{"formula": "cubic In (110) surface", "sg": "Im-3m", "case": "13.4 Å thick film", "xc": "LDA (VWN)", "remark": "doubtful: it includes the strain energy of another functional's geometry", "surface energy γ [J/m^2]": 0.5, "experiment": "In (phase not stated): mean surface energy = 0.674 J/m² (high temperature, printed temperature unit doubtful)"}
{"formula": "monoclinic BiSb₃Se₂Te₄ (010) surface", "sg": "Cm", "case": "6.3 Å thick film", "xc": "DFT (LDA)", "remark": "doubtful: it includes the strain energy of another functional's geometry", "surface energy γ [J/m^2]": 0.4}
{"formula": "CuPt-ordered InGaSb₂ (11-20) surface", "case": "4.5 Å thick film", "xc": "PET-MAD-S 1.6+D3(BJ) (machine-learned potential)", "surface energy γ [J/m^2]": 0.5}
{"formula": "trigonal Al₂NP (11-20) surface", "sg": "P3m1", "case": "8.6 Å thick film", "xc": "MACE-MPA-0+D3(BJ) (machine-learned potential)", "surface energy γ [J/m^2]": 0.9}
{"formula": "beta-Si₃N₄ (0001) surface", "sg": "P6₃/m", "case": "5.9 Å thick film", "xc": "MACE-MPA-0+D3(BJ) (machine-learned potential)", "surface energy γ [J/m^2]": 3.0, "experiment": "Si3N4 (phase not stated): mean surface energy = 1.8 J/m² (powder, clean, not oxidised)"}
{"formula": "tetragonal Cd₄HgTe₅ (cadmium mercury telluride)", "sg": "I-4", "case": "(100) facet, 20.5 Å thick film", "xc": "DFT-PBEsol", "surface energy γ [J/m^2]": 0.5}
{"formula": "Ca3Hg2", "sg": "P4/mbm", "case": "(100) surface, 16.7 Å film", "xc": "DFT-PBEsol", "surface energy γ [J/m^2]": 0.7}
{"formula": "FeCo2Pd", "sg": "P4mm", "case": "(110) surface, 7.5 Å film", "xc": "DFT-PBE", "surface energy γ [J/m^2]": 2.0}
{"formula": "hexagonal LiCuS (lithium copper sulfide)", "sg": "P6₃/mmc", "case": "(11-20) facet, 3.9 Å thick film", "xc": "DFT (r2SCAN)", "surface energy γ [J/m^2]": 0.5}
{"formula": "LiCo2GaO4", "sg": "C2/m", "case": "(010) surface, 4.2 Å film", "xc": "r2SCAN+rVV10", "surface energy γ [J/m^2]": 1.9}
{"formula": "monoclinic Ga₂AsP (010) surface", "sg": "Cm", "case": "5.9 Å thick film", "xc": "DFT-PBEsol", "surface energy γ [J/m^2]": 0.7}
{"formula": "orthorhombic WIrO₄ (tungsten iridium oxide)", "sg": "Cmmm", "case": "(010) facet, 13.3 Å thick film", "xc": "MACE-MPA-0 (machine-learned potential)", "surface energy γ [J/m^2]": 0.8}